Computed values

r2SCAN gives a neutral Li-site vacancy in layered Li2MnO3 (lithium-rich environment) a defect formation enthalpy ΔHf of 4.92 eV.

PBEsol gives a neutral In-site vacancy in V2InN in #194 (indium-rich environment) a defect formation enthalpy ΔHf of 1.02 eV.

r2SCAN predicts that a neutral Ho-site vacancy in HoPt2Si in #62 (holmium-rich environment) has a defect formation enthalpy ΔHf of 4.12 eV.

PBEsol gives a neutral O vacancy in orthorhombic CaHfO3 in Pnma (O-rich) a defect formation enthalpy ΔHf of 6.80 eV.

r2SCAN predicts that a neutral O vacancy in Ba2IrO6 in Fm-3m (O-rich) has a defect formation enthalpy ΔHf of -0.33 eV.

r2SCAN+rVV10 predicts that a neutral Bi vacancy in Bi3SeS3 in P21/m (Bi-rich) has a defect formation enthalpy ΔHf of -0.74 eV.

r2SCAN gives a neutral S-site vacancy in Y8As3S4 in #12 (sulfur-rich environment) a defect formation enthalpy ΔHf of 4.88 eV.

r2SCAN+rVV10 gives a neutral Te-site vacancy in In2TeSe4 in #87 (tellurium-rich environment) a defect formation enthalpy ΔHf of 2.23 eV.